Crystal & System & Method & Remark & Result \\
\hline
an isolated pair of neutral K and Sc atoms & lowest electronic state found, positive if the Sc end is positive & scalar-relativistic r2SCAN & - & dipole moment (0.2 Å apart) -1.27 D; dipole moment (0.25 Å apart) -0.56 D; dipole moment (0.3 Å apart) -1.68 D; dipole moment (0.35 Å apart) -2.00 D; dipole moment (0.4 Å apart) 1.01 D; dipole moment (0.45 Å apart) 2.57 D \\
Ir/Cu(110) (single adatom, 3% biaxial compression) & - & transition-state theory on PBEsol with r2SCAN+rVV10's prefactor & not checked against measurements; the adatom is metastable, as it's lower once it enters or rearranges the surface; the adatom is partly embedded, or the surface buckles under it; the prefactor is assumed, and may be tenfold off & rate per path of hopping in the easiest direction (25 °C) 3.7e+07 s⁻¹; rate per path of hopping in the easiest direction (100 °C) 4e+08 s⁻¹; rate per path of hopping in the easiest direction (250 °C) 5.9e+09 s⁻¹; rate per path of hopping in the easiest direction (400 °C) 2.7e+10 s⁻¹ \\
amorphous In-Ga-Zn oxide (In:Ga:Zn = 4:2:3) & In atom (bonded to 5 O; to 6 O without the defect; 2.60 Å from the defect) at an O vacancy (charge +2; the missing O was bonded to 2 In and 2 Ga; nearest metals Ga at 2.3 Å, In at 2.3 Å, Ga at 2.6 Å, In at 2.6 Å and In at 3.4 Å) & HSE06 on r2SCAN geometries & such values missed their lab check, which had only other elements; a learned potential made the glass; the sign means little, as η is near 1 & quadrupole coupling C_Q of ¹¹⁵In -321 MHz \\
O vacancy in the vicinity of the a-InGa₃Zn₂O₈/a-HfO₂ interface & 3-coordinated site (all Hf) in a-HfO₂, 1.0 Å away from interface 1, EF at the top of the a-InGa₃Zn₂O₈ valence band, μ set by molecular O₂ & DFT (r2SCAN) & one site in one model; includes a wider rearrangement of the stack; a lower structure may be missing; not checked against measurements & formation energy (charge +2) -0.42 eV \\